DFT results

| Formula | Space group | Functional | Result |
|---|---|---|---|
| SrLuAuTe3 (strontium lutetium gold telluride) | Cmcm, orthorhombic | r2SCAN+rVV10 | mass density 7.92 g cm⁻³; E_coh 4.29 eV atom⁻¹ |
| titanium difluoride | Fm-3m, cubic | PBE | G-modulus 49 GPa; elastic modulus 127 GPa |
| hexagonal MnCoGe | P63/mmc, hexagonal | r²SCAN | mass density 8.10 g cm⁻³; E_coh 4.12 eV atom⁻¹; density of states at the Fermi level 0.369 per eV per atom |
| intermetallic LiMgAg3Al | I4/mmm, tetragonal | r²SCAN | average volume per atom 16 Å³/atom |